Within GGA-PBEsol, Sn_As in AlAs (charge state -1) is found to have a distance from Sn to Al (the 4 nearest Al) of 2.55 Å and a stretching force constant between Sn and Al (the 4 nearest Al) of 7.3 eV/Å².